First-principles data

DFT (PBE) gives As2K2Ni [No. 141] a net magnetic moment μ of 0.00 μB per atom. DFT (r2SCAN) gives Hg2O4SrZn [No. 140] a net magnetic moment μ of 0.00 μB per atom. DFT (r2SCAN) predicts that NaLuW2O8 [I-4] has a net magnetic moment μ of 0.00 μB per atom. DFT (r2SCAN) predicts that Er3Li3Sb4 [No. 220] (remark: 4f moments left out) has a net magnetic moment μ of 0.00 μB per atom. hybrid DFT (HSE06) predicts that CsLaW2O8 (cesium lanthanum double tungstate) [No. 126] has a net magnetic moment μ of 0.00 μB per atom. r²SCAN+rVV10 predicts that AuBiK2Rb2 [No. 187] has a net magnetic moment μ of 0.00 μB per atom. DFT (PBEsol) predicts that H6ScV [No. 123] (remark: the magnetic order is undecided) has a net magnetic moment μ of 0.04 μB per atom. DFT (PBE) predicts that TlAsF6 [R-3m] has a net magnetic moment μ of 0.00 μB per atom. DFT (PBE) predicts that Re3WZr2 [No. 194] has a net magnetic moment μ of 0.00 μB per atom. DFT (r2SCAN) predicts that KFeF4 [Cmcm] has a net magnetic moment μ of 0.00 μB per atom. DFT (r2SCAN) predicts that Bi2NiTiO6 [Pc] has a net magnetic moment μ of 0.00 μB per atom. r²SCAN+rVV10 gives C2F2O4Pb2 [No. 12] a net magnetic moment μ of 0.00 μB per atom. DFT (r2SCAN) predicts that K2O6OsRu [No. 225] has a net magnetic moment μ of 0.00 μB per atom. DFT (PBE) gives B14Mo4V [No. 166] a net magnetic moment μ of 0.00 μB per atom. DFT (r2SCAN) predicts that AsCuF5 [No. 4] has a net magnetic moment μ of 0.00 μB per atom. DFT (PBE) predicts that Al11FeGa [No. 8] has a net magnetic moment μ of 0.00 μB per atom.